Computed values

Within HSE06, as a correction to r2SCAN, the (1 1 2) orthorhombic perovskite ScAlO3 surface (against: SiC) is found to have an ionization potential from the HSE06 hybrid functional of 8.36 eV and a HSE06 electron affinity of 1.78 eV.

The (010) surface of ZrIrSi in Pnma (sites: 2) was studied in RPA, on RPBE's structures, where its hydrogen adsorption energy in the random phase approximation equals -0.94 eV, its ΔE_ads of CO at the RPA level equals -1.93 eV and its adsorption energy difference (H minus CO) in the random phase approximation equals 0.99 eV.

Ba2Sc8Ir5Cu3 in I4/mmm was studied in r²SCAN, where its total magnetic moment per atom equals 0.00 μB/atom.

ScHf6N9 in C2/m was studied in r²SCAN, where its shear modulus equals 130 GPa and its elastic modulus equals 331 GPa.

YHf5Zr9O29Cl in P1 was studied in SCAN, where its V/N equals 12.6 Å³ per atom.

Within r²SCAN, LaNiSn in Pnma is found to have a mass density of 7.81 g/cm³, an E_compound − E_competing phases of 3 meV/atom, a cohesive energy per atom of 4.60 eV/atom and a density of states at the Fermi energy of 0.68 per eV per atom.

Within r²SCAN, CsGa4O(OH)3F8 in Pm is found to have a total magnetic moment per atom of 0.00 μB/atom.

Within r²SCAN, CaN2 in I4/mmm (NM calculation) is found to have a mass density of 2.99 g/cm³, a cohesive energy per atom of 4.50 eV/atom and a density of states at the Fermi energy of 0.416 per eV per atom.

Measurements on NbSe2 (hexagonal, high-temperature form) find a density of 6.46 g/cm³. NbSe2 in P6_3/mmc was studied in r2SCAN+rVV10, where its mass density equals 6.30 g/cm³, its E_compound − E_competing phases equals 21 meV/atom, its cohesive energy per atom equals 5.05 eV/atom and its density of states at the Fermi energy equals 0.49 per eV per atom.

RuP in P-1 was studied in r²SCAN, where its E_form equals -0.63 eV/atom.

Within r²SCAN, LaMgCu in P-62m is found to have a total magnetic moment per atom of 0.00 μB/atom.

Ag2HgGeTe3Se in Cm was studied in r2SCAN+rVV10, where its V/N equals 29.9 Å³ per atom.